{"formula": "(101) VCo₃Ga₂ surface", "sg": "P4/mmm", "case": "10.4 Å film", "xc": "DFT-LDA", "vacuum work function [eV]": 4.5}
{"formula": "(001) Hf₂CuSi₄ surface", "sg": "Cmcm", "case": "9.1 Å film", "xc": "BEEF-vdW", "vacuum work function [eV]": 4.6}